Computed values

We ran PET-OMat-S (machine-learned potential) on NiCu7 (space group #225) (remark: without LO-TO splitting) and found that its maximum zone-center phonon frequency (no LO-TO splitting) is 260 1/cm.
We ran PET-OMat-S (machine-learned potential) on Sr2HfO4 (space group #55) ((001) in-plane biaxial strain of +3%) (remark: without LO-TO splitting) and found that its maximum zone-center phonon frequency (no LO-TO splitting) is 584 1/cm.
We ran DFT-PBEsol on chalcopyrite AgGaTe2 (+3% biaxial (110) strain at constant perpendicular cell length) (remark: without LO-TO splitting) and found that its maximum zone-center phonon frequency (no LO-TO splitting) is 185 1/cm.
When Ba3Cu2O5 (space group #71) is calculated with DFT-r2SCAN (remark: without LO-TO splitting), the maximum zone-center phonon frequency (no LO-TO splitting) is 483 1/cm.